| Crystal | Space group | System | Method | Remark | Result |
|---|---|---|---|---|---|
| MnPt2Zn8 | Immm | (001) surface, 10.5 Å film | PBEsol+DMFT | not the ground state | largest long-lived d-shell local moment in the paramagnetic state 2.794 Bohr magnetons; highest instantaneous on-site magnetic moment of the d electrons 3.084 Bohr magnetons |
| SnZrBr6 (11-20) | R-3, rhombohedral | 17.1 Å thin film | DFT-LDA | - | electron affinity χ 5.16 eV |